First-principles data

HSE06 gives wurtzite AlN with 25% La on the cation sublattice (fully relaxed Al₃₆La₁₂N₄₈ supercell, one special quasi-random structure) an open-circuit longitudinal sound velocity along the c axis of 7.87 km/s.
DD-r²SCAN predicts that iron on the boron site in c-BN (most stable geometry for each charge state) (remark: not checked against measurements) has a principal value of the isotropic elastic dipole tensor, P, for q = 0 (positive = expansive) of 26.3 eV.
rev-vdW-DF2//r²SCAN+rVV10 gives the reaction O-[C4H11Si]* + MoCl5 → O-MoCl4* + [C4H11Si]Cl at a full inhibitor layer of butylsilane (bound by SiH3(nBu) + H* → SiC4H11* + H2; 2.7 per nm²) on a-Al₂O₃ with a surface OH coverage of 7.2 per nm² (1.11 nm² supercell) (remark: not checked against measurements; one patch of a glass that a learned potential made; the separated products may be too high; the slab has a lower form) an overall energy change of reaction from isolated reactants to isolated products of -0.31 eV.
r²SCAN gives Si₃N₄ (#176) (β-Si₃N₄ prototype, uniaxial strain ε_zz with z ⊥ (0001), ε_xx = ε_yy = ε_xy = 0) a true tensile stress at 36% strain of 60.6 GPa.